* trigonal Al4GaFe7 (P-3m1): HSE06 net magnetic moment 1.50 μB/atom
* tetragonal AuCoBaP (P4/nmm), (1 0 0) slab, 3.8 Å film: GGA-PBEsol net magnetic moment 0.00 μB/atom
* tetragonal ScAsTe (P4/nmm), substitutional phosphorus impurity at the arsenic site, 1 in 8: optB86b-vdW (remark: doubtful: it includes the strain energy of another functional's geometry) substitution energy 0.09 eV
* tetragonal La8Si5As (I-4), neutral missing lanthanum atom (site 1 of 2), 28-atom cell, from the pure elements: r²SCAN formation energy 2.94 eV